r²SCAN gives Cl on O's site in amorphous In-Ga oxide (In:Ga = 1:5) (charge +1, as a chloride ion, with Cl bonded to Ga at 2.35 Å, Ga at 2.43 Å, Ga at 2.47 Å) (remark: a learned potential made the glass) an ω_max of the defect (harmonic, host fixed) of 307 cm⁻¹ and a q_Bader of that Cl of -0.66 e. DD-PBE0 on HSE06 geometries gives a pair made of a substitutional indium atom and a substitutional gold atom in c-elemental silicon (charge +1, spin 1/2, about Cs symmetry, nucleus: In with 3 Si at 2.54 to 2.55 Å and 1 Au at 2.73 Å, part of the defect, 4.03 Å from the atom with the most spin) a spin density integrated over the atom's Voronoi cell of 0.014 electrons. rev-vdW-DF2 predicts that SiH2I adsorbed on the Si-terminated TaSi2(10-12) surface pre-covered by 9.2 Cl nm⁻² (1.53 nm² cell) (remark: the surface itself rearranges; the layer rearranges into a higher form than its reference, and a lower one may exist; the layer has a lower arrangement that the search missed; may include a further rebuilding of the surface; the layer is metastable) has a shortest bond from adsorbate Si to surface Si of 2.39 Å, a Si–H bond length in the adsorbate of 1.49 Å and a Si–I bond length in the adsorbate of 2.46 Å. DD-RSH-CAM predicts that a sulfur-on-selenium substitution in ordered Mg0.5Zn0.5Se (space group P-4m2) (an ordered alloy) (remark: a charge may not be stable; a further charge may be stable) has a q_max (stable charge states) of 2 e and a minimum stable charge state of 0.00 e. r²SCAN predicts that an N dangling bond (backed by two Si) with added CH3 near the interface of Si4O5N2 on Si(001) (4.5 Å into the amorphous Si4O5N2 from interface 2) (remark: one site in one model; this method missed its lab check) has a length of the C-H bond, charge 0 of 1.092 Å, an ω_e of the C-H stretch, charge state 0 of 3057 cm⁻¹, a C-H stretch wavenumber with anharmonic correction, charge 0 of 2936 cm⁻¹, a harmonic C–D stretching frequency, charge state 0 of 2244 cm⁻¹ and a C-D stretch frequency including anharmonicity, defect charge 0 of 2178 cm⁻¹. rev-vdW-DF2 predicts that the reaction Ta(CH3)3Cl2* → Ta(CH2)(CH3)2Cl2* + H* on Al-terminated Al3Ta(110) precovered with 7.2 Cl per nm² (1.4 nm² cell) (remark: this method missed its lab check on clean surfaces' barriers; the surface itself rearranges; the layer rearranges into a lower form than its reference; the layer has a lower arrangement that the search missed; counts from the reactant's rearranged layer; may include a further rebuilding of the surface; a lower path may have been missed) has an activation energy from the adsorbed reactant of 1.70 eV. RPBE on r²SCAN geometries predicts that an additional lanthanum atom in the amorphous MoN matrix (relaxed from the largest voids, mean over sites) (remark: the same calculation in r2SCAN missed its lab check; a learned potential made the glass; some hops end in hardly any well; single hops understate the barrier to diffusion) has a lowest single-hop migration barrier of 2.44 eV. PBEsol ΔSCF on r²SCAN+rVV10 geometries predicts that a Si atom (bonded to H and 3 C) of intact adsorbed SiHMe3 on clean monoclinic ZrO2(-111) surface (coverage 0.75 per nm²) (remark: not checked against measurements; at best metastable, as a reacted form is lower) has a core-level Si 2p3/2 binding-energy shift (relative to Si bonded to H and 3 C in gaseous SiHMe3) of -0.14 eV. harmonic transition-state theory on r²SCAN+rVV10//rev-vdW-DF2 predicts that Si3H8(ads) → SiH3SiHSiH3(ads) + H(ads) on Si-terminated NiSi2(111), PF3-precovered at 1.7 nm⁻² (1.15 nm² cell) (remark: the same calculation in rev-vdW-DF2 missed its lab check on clean surfaces' barriers) has a base-10 logarithm of the forward reaction rate constant in s⁻¹ at 200 °C of 7.0, a base-10 logarithm of the forward reaction rate constant in s⁻¹ at 300 °C of 7.9, a base-10 logarithm of the forward reaction rate constant in s⁻¹ at 400 °C of 8.6 and a log10 of the reactive sticking probability at 300 °C, assuming no blocking by the layer of -4.0. RPBE//rev-vdW-DF2 gives CH3OH(ads) → CH3O(ads) + H(ads) on MeCp-covered Rh(211) (1.7 MeCp/nm²) (1.78 nm² cell) (remark: the layer has a lower arrangement that the search missed; any barrier to entering the layer is left out) an apparent activation energy relative to the gas-phase reactant of 0.60 eV. r²SCAN ΔSCF on r²SCAN+rVV10 geometries gives a C atom (in C3H8HfN; bonded to 3 H and N) of the adsorbed product of the step O-H* + (O)2Hf(NEtMe)2* → (O)3Hf(NEtMe)* + HNEtMe (earlier: Hf(NEtMe)4 binds at O-H and loses NEtMe as HNEtMe, then the grafted group loses NEtMe as HNEtMe to another O-H) on OH-terminated m-HfO2(001) (7.6 bridging OH nm⁻²) (coverage 0.95 per nm²) (remark: not checked against measurements; the product may have lower forms) a C 1s binding-energy shift relative to gas-phase Hf(NEtMe)4 (C bonded to 3 H and N), averaged over 4 atoms of this kind of 0.11 eV, an initial-state C 1s binding energy shift vs. C bonded to 3 H and N in gas-phase Hf(NEtMe)4, mean of 4 such atoms of 0.69 eV and a relaxation part of the C 1s core-level binding-energy shift relative to C with 3 H and N neighbors in isolated gas-phase tetrakis(ethylmethylamino)hafnium, averaged over 4 such atoms of -0.58 eV. rev-vdW-DF2 predicts that Si2Cl6* dissociation to SiCl2SiCl3* and Cl* on the Co/Si-terminated CoSi(100) surface at a preadsorbed CH2CHCH2 coverage of 2.6 nm⁻² (1.17 nm² cell) (remark: this method missed its lab check on clean surfaces' barriers) has an apparent activation energy relative to the gas-phase reactant of -1.26 eV and a coverage-induced shift of the transition-state energy from its clean-surface value, both relative to the gas phase of 0.32 eV.